r2SCAN gives the (201) surface of NbSn in P213 an electron work function of 4.3 eV.
r2SCAN gives a (01-12) slab of Fe2Ge3 in R-3c an electron work function of 4.6 eV.
r2SCAN predicts that a (10-10) slab of Sc4AlN3 in P63/mmc has an electron work function of 3.0 eV.
r2SCAN gives a (110) slab of RePd in P4/mmm an electron work function of 4.9 eV.